Sr2Li2CoO2S2 [I4/mmm, no. 139], -0.75% uniaxial strain along [001]; MACE-MPA-0 (machine-learned potential) (remark: doubtful: it relaxed to a cell whose proportions differ from the given one's by over 8%); strain energy per atom 0.256 meV/atom; σ (uniaxial, tension positive) -0.671 GPa
antifluorite Mg2Si, -1% biaxial strain in the (111) plane; PBEsol+D3(BJ); strain energy per atom 1.956 meV/atom; average in-plane normal stress (+ tensile, − compressive) -1.544 GPa
InGa5BAs7 [R3m, no. 160], -3% uniaxial strain along [0001]; GGA-PBEsol; strain energy per atom 8.934 meV/atom; σ (uniaxial, tension positive) -4.285 GPa
Y2ZrP3 [I4/mmm], +1% biaxial strain in the (001) plane, other dimensions held; PET-OMat-S (machine-learned potential); strain energy per atom 3.362 meV/atom; average in-plane normal stress (+ tensile, − compressive) 2.494 GPa
ordered Mg0.25Zn0.75S [P-43m, no. 215], -1.5% biaxial strain in the (001) plane; PET-MAD-S 1.6 (machine-learned potential); strain energy per atom 2.122 meV/atom; average in-plane normal stress (+ tensile, − compressive) -1.191 GPa
hexagonal ZrO, +0.8% uniaxial strain along [1-100]; PET-MAD-S 1.6 (machine-learned potential); strain energy per atom 0.771 meV/atom; σ (uniaxial, tension positive) 2.345 GPa
magnesite (MgCO3) [R-3c, no. 167], -1.5% uniaxial strain along [1-100]; r²SCAN; strain energy per atom 1.647 meV/atom; σ (uniaxial, tension positive) -3.512 GPa
ordered Cs0.5K0.5AgO2 [C2, no. 5], -2% biaxial strain in the (001) plane; r2SCAN+D3(BJ); strain energy per atom 2.823 meV/atom; average in-plane normal stress (+ tensile, − compressive) -1.074 GPa
zinc-blende InN, -2.4% biaxial strain in the (001) plane; LDA; strain energy per atom 8.229 meV/atom; average in-plane normal stress (+ tensile, − compressive) -3.685 GPa
ordered Ba0.5Ca0.5As [P-6m2, no. 187], +1% uniaxial strain along [1-100]; LDA; strain energy per atom 0.538 meV/atom; σ (uniaxial, tension positive) 0.591 GPa
Y2BiO2 [I4/mmm], +4.5% uniaxial strain along [100], other dimensions held; HISS (remark: doubtful); strain energy per atom 16.92 meV/atom
ZnHgTi2O6 [R3], -1.2% uniaxial strain along [0001]; SCAN+rVV10; strain energy per atom 0.934 meV/atom; σ (uniaxial, tension positive) -2.151 GPa
B1 SrO, -0.5% uniaxial strain along [110]; SG4; strain energy per atom 0.227 meV/atom; σ (uniaxial, tension positive) -0.717 GPa
c-BN, +2.25% shear strain between [110] and [001]; AM05; strain energy per atom 4.274 meV/atom; stress in shear 10.40 GPa
ZrSi2C3 [Imm2, no. 44], -3.6% biaxial strain in the (100) plane; GGA-PBEsol; strain energy per atom 46.02 meV/atom; average in-plane normal stress (+ tensile, − compressive) -17.40 GPa
ordered Ga0.5Al0.5N [P4/mmm, no. 123], +3% uniaxial strain along [100], other dimensions held; r²SCAN; strain energy per atom 13.38 meV/atom; σ (uniaxial, tension positive) 15.74 GPa